r²SCAN+U predicts that LiWO3 in C2/m has a mean Bader charge (Li) of 0.90 e, a mean Bader charge (W) of 2.77 e and a mean Bader charge (O) of -1.22 e.

r2SCAN meta-GGA gives Sr2Mg6Ge3 in P-62m a mean Bader charge (Sr) of 1.36 e, a mean Bader charge (Mg) of 1.25 e and a mean Bader charge (Ge) of -2.95 e.

r2SCAN meta-GGA gives Mg4Sb2N in I4/mmm a mean Bader charge (Mg) of 1.64 e, a mean Bader charge (Sb) of -2.02 e and a mean Bader charge (N) of -2.52 e.

r2SCAN meta-GGA gives Cs2CaP2O6 in R-3m a mean Bader charge (Cs) of 0.86 e, a mean Bader charge (Ca) of 1.69 e, a mean Bader charge (P) of 3.02 e and a mean Bader charge (O) of -1.57 e.